orthorhombic Co₂CuGd₂ [Immm]; r2SCAN; magnetic moment per atom: 2.52 μB per atom